Computed values

the aqueous cleavage of the Si-Si bond of Si(SiH3)F2-SiH3 (a cluster model of silicon) by two HF, 3 further explicit waters, etchant at 1 mol/L, its parts already together, associative path by ωB97M-V/C-PCM//B3LYP-D4 (remark: this method missed its lab check) → Gibbs free energy of activation ΔG‡ at 25 °C for the greatest climb from the reactants or any previously reached minimum 106.0 kJ mol⁻¹, base-10 logarithm of the per-bond Eyring rate in s⁻¹ at 25 °C and a pre-associated etchant concentration of 1 mol L⁻¹ -5.8
aqueous-phase Si-H cleavage reaction between HF and the Si(GeH3)2(SiH3)-H cluster representing SiGe, 3 additional explicit water molecules, 1 M etchant, associative mechanism by LC-ωPBE-D3(BJ)/SMD//B3LYP-D4 (remark: this method missed its lab check) → Gibbs free energy of activation ΔG‡ at 25 °C for the greatest climb from the reactants or any previously reached minimum 92.2 kJ mol⁻¹, log10 of the reaction rate per bond in 1/s from the Eyring equation at 25 °C with 1 M etchant -3.4